dried a-SiO₂ slab with a free OH coverage of 1.4 nm⁻² and strained Si exposed at the surface, surface Si atom (bonded to 4 O, and to O of the adsorbate; 1.5 Å below the adsorbate-free surface's top heavy atom) beside intact adsorbed Si(OEt)4, adsorbed at a surface density of 0.69 × 10¹⁴ per cm² | r2SCAN+rVV10 (remark: one small patch, and a learned potential made the glass; the surface is metastable, as it has a lower form; at best metastable, as a reacted form is lower) | shortest Si-O bond distance: 1.69 Å | d_max(Si–O): 1.73 Å | substrate–adsorbate bond distance d(Si–O): 1.83 Å